First-principles data

gaseous LaCp3; PBE0-D3(BJ); d_min(La-C), central atom to ligand 2.808 Å; r_max(La–C), central atom to ligand 2.832 Å; IAO net atomic charge on the central lanthanum atom 1.15 e; QTAIM charge on the central La 1.88 e
gaseous LaCp2Cl; PBE0-D3(BJ); d_min(La-C), central atom to ligand 2.784 Å; r_max(La–C), central atom to ligand 2.796 Å; R(La-Cl), central atom-ligand 2.638 Å; IAO net atomic charge on the central lanthanum atom 1.17 e; QTAIM charge on the central La 1.95 e